HSE predicts that a film with its surfaces parallel to the (100) planes of Fr$_{2}$SnI$_{4}$ (roughly 12 angstroms thick, using the ordered phase's crystallographic axes, outermost iodine atoms replaced by chlorine) has an ionization energy of 4.9 eV. HSE gives a (101)-oriented Rb$_{2}$PoCl$_{6}$ surface (I4/m, no. 87) (t$_{film}$ = 11.9 Å) a computed band gap of 4.4 eV. HSE predicts that RbGa2F7 (Cmmm) has a mean electron effective mass of 0.46 m_e. HSE12s gives neutral V$_{\mathrm{Ba}}$ (next to 4 Au and 8 Zn) in Ba$_{2}$AuZn$_{3}$ (Fmmm, no. 69) (supercell of 36 atoms) a density of states within about 0.4 eV of the Fermi level of 0.618 states/eV per atom. TASK predicts that Y$_{3}$Al$_{2}$S$_{6}$ (C2/m, no. 12) has a density of states within about 0.4 eV of the Fermi level of 0.410 states/eV per atom. GGA-PBEsol predicts that As$_{\mathrm{Sn}}$ in CaMgSn (P4/nmm, no. 129) (1 in every 8 substituted) has a substitution energy of -0.4 eV. SevenNet-0 (machine-learned potential) predicts that a (10-10)-oriented TiNb$_{2}$Ru$_{3}$ surface (P-3m1, no. 164) (t$_{film}$ = 11.4 Å) has a surface energy of 1.7 J/m2. r²SCAN gives WRuO$_{4}$ (Cmmm, no. 65) a lattice constant a of 6.765 Å, a lattice constant b of 6.859 Å and a lattice constant c of 2.826 Å.